Simulation summary

When Sn diffusing by the vacancy mechanism in Ti2N [P4_2/mnm, #136] (substituting for Ti, as a complex with a vacant Ti site) is calculated with optB86b-vdW on r²SCAN geometries (remark: not checked against measurements; activation energies built on it missed their lab check), the migration barrier (along [001]) is 2.55 eV, the upper bound on the migration barrier (in all three dimensions) is 3.01 eV and the top of the highest hop in which the guest moves (above the lowest guest-vacancy pair) is 2.36 eV.

When Co diffusing by the vacancy mechanism in WC [P-6m2, #187] (substituting for W, as a complex with a vacant W site) is calculated with r2SCAN (remark: not checked against measurements; activation energies built on it missed their lab check), the migration barrier (within the (001) plane) is 3.39 eV, the upper bound on the migration barrier (in all three dimensions) is 4.19 eV and the top of the highest hop in which the guest moves (above the lowest guest-vacancy pair) is 2.07 eV.

We ran optB86b-vdW on r²SCAN geometries on La migration by the vacancy mechanism in Rh [Fm-3m] (on Rh's site, paired with a vacancy of Rh) (remark: not checked against measurements) and found that its migration barrier (in all three dimensions) is 2.01 eV, its top of the highest hop in which the guest moves (above the lowest guest-vacancy pair) is 2.01 eV and its solute-vacancy binding energy (positive if they attract) is 1.15 eV.

We ran r2SCAN on Ga-vacancy-assisted migration of Ga-site Mg in monoclinic Ga2O3 (path: the lowest for long-range travel along one line, charge -4) (remark: the pair may not be bound; not checked against measurements) and found that its migration barrier is 2.00 eV.

We ran PBEsol on Al_Ni–V_Ni defect complex in Al3Ni [Pnma, #62] (remark: the same calculation in r2SCAN missed its lab check on diffusion in compounds; a lower path may exist) and found that its migration barrier (along a) is 2.84 eV, its activation energy of diffusion, formation plus migration (along a, stoichiometric crystal at 300 °C) is 5.41 eV, its migration barrier (along b) is 2.21 eV, its activation energy of diffusion, formation plus migration (along b, stoichiometric crystal at 300 °C) is 4.78 eV, its migration barrier (along c) is 2.84 eV and its activation energy of diffusion, formation plus migration (along c, stoichiometric crystal at 300 °C) is 5.41 eV.

When Al-W divacancy in Al5W [P6322] is calculated with PBEsol (remark: the same calculation in r2SCAN missed its lab check on diffusion in compounds; a lower path may exist), the migration barrier (in the basal plane) is 3.65 eV, the activation energy of diffusion, formation plus migration (in the basal plane, stoichiometric crystal at 300 °C) is 6.86 eV and the migration barrier counted from the lowest metastable state on its path (in the basal plane) is 3.33 eV.

We ran RPBE on diffusion of the Al vacancy along the coincidence interface of IrAl(110) with Ta-terminated WC-type TaN(0001) (surface cell ratio 9:16, misorientation 5.9°, ε1 = -0.4% and ε2 = -4.2% in TaN) (remark: the same calculation in r2SCAN missed its lab check; an idealized interface) and found that its migration barrier (along [001]) is 1.73 eV, its migration barrier (along [1-10]) is 1.73 eV, its migration barrier in the easiest direction minus the bulk's is -0.49 eV and its migration barrier in the easiest direction minus the bulk's, plus the segregation energy is 0.34 eV.

When Co diffusing by the vacancy mechanism in TaSi2 [P6_222, #180] (substituting for Si, as a complex with a vacant Si site) is calculated with r2SCAN (remark: not checked against measurements; activation energies built on it missed their lab check), the migration barrier (along [001]) is 0.76 eV, the upper bound on the migration barrier (in all three dimensions) is 1.11 eV and the top of the highest hop in which the guest moves (above the lowest guest-vacancy pair) is 0.76 eV.

When Mg diffusing interstitially in NiSi [Pnma, #62] (lattice constants ordered as b < a < c) is calculated with PBEsol on r²SCAN geometries (remark: not checked against measurements), the migration barrier (along [010]) is 1.68 eV, the migration barrier (in all three dimensions) is 1.96 eV, the solution energy at the highest saddle (against bulk Mg) is 4.70 eV, the energy of the true interstitial above the lowest form, where it takes a host atom's site is 0.42 eV and the migration barrier as a true interstitial, never resting on a host atom's site is 1.73 eV.

We ran r2SCAN on W diffusing interstitially in diamond cubic Si [Fd-3m, #227] (path: the lowest for long-range travel, charge +1) (remark: a change of spin could lower the barrier) and found that its migration barrier is 2.14 eV.

When H migration by the interstitial mechanism in Cu2O [Pn-3m] (path: the lowest for long-range travel, charge +1) is calculated with r2SCAN (remark: not checked against measurements), the migration barrier is 0.27 eV, the migration volume (positive if pressure raises the barrier) is 1.4 Å³, the slope of the migration barrier with tensile biaxial strain in the (001) plane (minimum over orientations) is -14 meV/%, the slope of the migration barrier with tensile biaxial strain in the (001) plane (maximum over orientations) is 3 meV/%, the slope of the migration barrier with tensile strain under uniaxial stress along [110] (minimum over orientations) is -5 meV/% and the slope of the migration barrier with tensile strain under uniaxial stress along [110] (maximum over orientations) is 1 meV/%.

When Mo migration by the interstitial mechanism in Ta2N [P-31m] is calculated with r2SCAN (remark: not checked against measurements; a lower, disordered structure isn't counted), the migration barrier (within the (001) plane) is 0.89 eV, the migration barrier (in all three dimensions) is 0.99 eV and the solution energy at the highest saddle (against bulk Mo) is 9.26 eV.

When Co-vacancy-assisted migration of Co-site Nb in CaF2-type CoSi2 (path: the lowest for long-range travel) is calculated with RPBE (remark: not checked against measurements), the migration barrier is 2.33 eV.

When Si on Pd's site paired with one Pd vacancy in Pd2Si [P-62m] is calculated with PBEsol (remark: the same calculation in r2SCAN missed its lab check on diffusion in compounds; its lowest form is 2 × Pd vacancy plus Si interstitial; a lower path may exist; the crystal distorts easily, so it may depend on the cell), the migration barrier (in the basal plane) is 1.13 eV, the migration barrier counted from the lowest metastable state on its path (in the basal plane) is 1.04 eV and the saddle-point energy relative to the unreconstructed defect (in the basal plane) is 0.84 eV.

When Al diffusing interstitially in WN [Pm-3m, #221] is calculated with PBEsol on r²SCAN geometries (remark: not checked against measurements; a structure wasn't relaxed in its final electronic state), the migration barrier (in all three dimensions) is 7.49 eV and the solution energy at the highest saddle (against bulk Al) is 5.89 eV.

When the Ti adatom on FeB-structured TiSi(001) with mixed Si–Ti termination (ideal surface with the energetically preferred termination) is calculated with r2SCAN (remark: this method missed its lab check on pure metals' adatoms; its lowest form is Ti on Si's site plus Si adatom; may include the magnetism of the slab's underside; uses lower magnetic states in which it wasn't relaxed; this ideal face wouldn't be stable in equilibrium), the migration barrier (along [010]) is 0.43 eV, the activation energy of diffusion, formation plus migration (along [010], stoichiometric crystal at 300 °C) is 1.94 eV and the migration barrier counted from the lowest metastable state on its path (along [010]) is 0.23 eV.

We ran RPBE on diffusion of the Al self-interstitial along the coincidence interface of Al3Sc(111) with O-terminated α-quartz SiO2(0001) (surface cell ratio 3:4, misorientation 30°, ε1 = 1.7% and ε2 = 1.7% in SiO2) (remark: the same calculation in r2SCAN missed its lab check; an idealized interface; a lower structure may exist) and found that its migration barrier (along [10-1]) is 1.25 eV, its migration barrier (along [-12-1]) is 1.25 eV, its migration barrier in the easiest direction minus the bulk's is 1.20 eV and its migration barrier in the easiest direction minus the bulk's, plus the segregation energy is -1.31 eV.

We ran HSE06 on Si-vacancy-assisted migration of Si-site Te in 4H-SiC (path: the lowest for long-range travel within one plane, charge -2) (remark: not checked against measurements) and found that its migration barrier is 4.60 eV, its migration volume (positive if pressure raises the barrier) is 5.6 Å³, its slope of the migration barrier with tensile biaxial strain in the (001) plane is -218 meV/%, its slope of the migration barrier with tensile strain under uniaxial stress along [100] (minimum over orientations) is -145 meV/% and its slope of the migration barrier with tensile strain under uniaxial stress along [100] (maximum over orientations) is -11 meV/%.

When diffusion of the Rh self-interstitial in bulk CsCl-type RhAl is calculated with PBEsol (remark: not checked against measurements), the migration barrier is 0.54 eV.

When Ag diffusing by the vacancy mechanism in TaN [P-6m2, #187] (substituting for Ta, as a complex with a vacant Ta site) is calculated with optB86b-vdW on r²SCAN geometries (remark: not checked against measurements; activation energies built on it missed their lab check), the migration barrier (within the (001) plane) is 3.08 eV, the upper bound on the migration barrier (in all three dimensions) is 4.39 eV and the top of the highest hop in which the guest moves (above the lowest guest-vacancy pair) is 1.67 eV.

We ran optB86b-vdW on r²SCAN geometries on Al migration by the interstitial mechanism in NbC [Fm-3m] (remark: not checked against measurements) and found that its migration barrier (in all three dimensions) is 2.43 eV and its solution energy at the highest saddle (against bulk Al) is 9.24 eV.

We ran optB86b-vdW on r²SCAN geometries on Ag diffusing interstitially in Nb2N [P-31m, #162] (remark: not checked against measurements) and found that its migration barrier (within the (001) plane) is 1.20 eV, its migration barrier (in all three dimensions) is 2.92 eV and its solution energy at the highest saddle (against bulk Ag) is 7.78 eV.

We ran PBEsol on Cu-vacancy-assisted migration of Cu-site Co in fcc Cu (path: the lowest for long-range travel) and found that its migration barrier is 1.11 eV.

We ran r2SCAN on Ru diffusing interstitially in Ti2AlN [P6_3/mmc, #194] (remark: not checked against measurements) and found that its migration barrier (within the (001) plane) is 0.46 eV, its upper bound on the migration barrier (in all three dimensions) is 7.37 eV and its solution energy at the highest saddle (against bulk Ru) is 1.95 eV.